DFT results

## amorphous InGaZnO₄ with a low mass density of 5.24 g cm⁻³, O atom (bonded to 2 In, 1 Ga and 1 Zn; 3.81 Å from the defect) at an O vacancy (charge +2; the missing O was bonded to 2 In and 2 Zn; nearest metals In at 2.4 Å, Zn at 2.4 Å, Zn at 2.5 Å, In at 2.7 Å and Ga at 3.4 Å)
LAK on r²SCAN geometries results
remark: such values missed their lab check; a learned potential made the glass
nuclear quadrupole coupling constant C_Q of ¹⁷O: -2.37 MHz